Calculated properties

* monoclinic O$_{14}$S$_{2}$Si$_{4}$Sn$_{3}$Zr [Pm, monoclinic]: HSE06@PBE calculated energy band gap 2.66 eV
* orthorhombic Al$_{9}$Nb$_{2}$Ta [Immm, orthorhombic]: DFT (PBEsol) average volume per atom 15.7 A^3/atom
* orthorhombic Na$_{9}$P$_{2}$Sb [Immm, orthorhombic]: DFT (PBE) (remark: doubtful: it includes the strain energy of another functional's geometry) ΔE$_{mix}$ vs. Fm$\bar{3}$m Na$_{3}$P and Fm$\bar{3}$m Na$_{3}$Sb 7.934 meV/atom
* orthorhombic FeHSe$_{2}$ [Pnnm, orthorhombic]: DFT (LDA) net spin moment 0.21 μB per atom
* rhombohedral CoFe [R$\bar{3}$m, rhombohedral]: DFT (PBEsol) Fermi velocity averaged over the Fermi surface 2.676 10⁵ m/s, highest spin magnetic moment among all atomic sites 2.235 μB; vs experiment: CoFe (Pm-3m): ordered moment 2.9 μB (for Fe)
* cubic AlCoCu [F$\bar{4}$3m, cubic], (110) surface plane, 7.8 Å slab: DFT (PBE) average DOS within approximately ±0.2 eV of the Fermi level 0.843 states/eV per atom, electron spin polarization in an energy window around E$_{F}$ -33.81 %, highest spin magnetic moment among all atomic sites 1.334 μB
* monoclinic ordered Sn$_{1.5}$Ge$_{1.5}$N$_{4}$ [Pm, monoclinic], C dopant on a N site (C$_\text{N}$) (site 1 of 8), doped with 6.25% carbon: DFT (LDA) calculated largest energy gap near the Fermi level 0.220 eV, calculated HOMO-LUMO energy gap ΔE$_{HL}$ 0.220 eV
* orthorhombic ordered Hf$_{0.25}$Zr$_{0.75}$O$_{2}$ [Pmm2, orthorhombic], neutral O-site vacancy (V$_\text{O}$) (site 5 of 6), 24-site supercell: HSE06@PBE calculated largest energy gap near the Fermi level 3.470 eV, calculated HOMO-LUMO energy gap ΔE$_{HL}$ 1.965 eV
* tetragonal In$_{4}$PbSn$_{3}$ [I$\bar{4}$2m, tetragonal], Bi dopant on a Pb site (Bi$_\text{Pb}$), 1 of 4 replaced: DFT (PBEsol) lattice parameter along the a axis 8.261 angstrom, unit-cell edge length c 6.347 angstrom, average nearest-neighbor distance at the 6-coordinate dopant site 3.130 angstrom, lattice volume change on a per-atom basis -0.188 %
* trigonal tellurium [P3$_{2}$21, trigonal], neutral H interstitial (H$_\text{i}$), 27-atom simulation cell, +1.6% equibiaxial strain parallel to (0001): rev-vdW-DF2 largest displacement of a host atom 0.454 angstrom
* orthorhombic ordered PtGe$_{0.5}$Si$_{0.5}$ [Pmn2$_{1}$, orthorhombic], Ga dopant on a Ge site (Ga$_\text{Ge}$), doped with 25% gallium: DFT (r2SCAN) lattice parameter along the a axis 3.627 angstrom, lattice parameter b 5.695 angstrom, unit-cell edge length c 6.060 angstrom, average nearest-neighbor distance at the 8-coordinate dopant site 2.679 angstrom, lattice volume change on a per-atom basis -0.683 %
* monoclinic zinc metastannate [C2/m, monoclinic], (001) surface plane, 17.7 Å slab: PBE+D3(BJ) (remark: doubtful: it includes the strain energy of another functional's geometry) surface formation energy 0.95 J/m2
* rhombohedral ordered ScIn$_{0.5}$Ga$_{0.5}$O$_{3}$ [R3, rhombohedral]: DFT (r2SCAN) (remark: doubtful) m$_{h}$* (harmonic average over directions) 1.470 m_e
* tetragonal Br$_{4}$Cd$_{3}$F$_{2}$ [I4/mmm, tetragonal]: DFT (LDA) (remark: doubtful) m$_{h}$* (harmonic average over directions) 1.227 m_e
* tetragonal Ba$_{3}$O$_{7}$Zr$_{2}$ [I4/mmm, tetragonal], neutral Zr-site vacancy (V$_\text{Zr}$), 24-site supercell: r2SCAN+rVV10 calculated largest energy gap near the Fermi level 2.562 eV, calculated HOMO-LUMO energy gap ΔE$_{HL}$ 0.000 eV
* MgZnSe2 [P4/mmm], Te substituting for Se (next to 4 Mg and 2 Zn), 1 in 16: DFT (PBE) lattice parameter along the a axis 3.874 angstrom, unit-cell edge length c 5.466 angstrom, average nearest-neighbor distance at the 6-coordinate dopant site 2.843 angstrom, lattice volume change on a per-atom basis 1.727 %